{"compound": "monoclinic RuRhO4 (ruthenium rhodium oxide)", "space_group": "P21/c", "method": "MACE-MPA-0 (machine-learned potential)", "formation energy from the elements [eV atom⁻¹]": -1.1}
{"compound": "monoclinic ordered Hf0.25Zr0.75SnS4", "space_group": "P2/m", "method": "PET-MAD-S 1.6+D3(BJ) (machine-learned potential)", "formation energy from the elements [eV atom⁻¹]": -1.2}
{"compound": "orthorhombic ordered Sn0.25Si0.75O2", "space_group": "Immm", "method": "PBEsol", "remark": "doubtful: it includes the strain energy of another functional's geometry", "formation energy from the elements [eV atom⁻¹]": -2.4}
{"compound": "VPBr", "space_group": "P3m1", "method": "optB88-vdW", "remark": "doubtful: it includes the strain energy of another functional's geometry", "formation energy from the elements [eV atom⁻¹]": -0.6}
{"compound": "zinc-blende CuBr", "method": "PBE+D3", "remark": "doubtful: it includes the strain energy of another functional's geometry", "formation energy from the elements [eV atom⁻¹]": -0.3, "measured": "formation enthalpy -105 kJ/mol (single crystal, 298.15 K)"}
{"compound": "Al6Sb2PAs3", "space_group": "Cm", "method": "r2SCAN", "remark": "doubtful: it includes the strain energy of another functional's geometry", "formation energy from the elements [eV atom⁻¹]": -0.5}
{"compound": "WVS4", "space_group": "P-6m2", "method": "PBE", "remark": "doubtful: it includes the strain energy of another functional's geometry", "formation energy from the elements [eV atom⁻¹]": -0.9}
{"compound": "rhombohedral ordered PdSi0.25Ge0.75", "space_group": "R3", "method": "PW91", "remark": "doubtful: it includes the strain energy of another functional's geometry", "formation energy from the elements [eV atom⁻¹]": -0.3}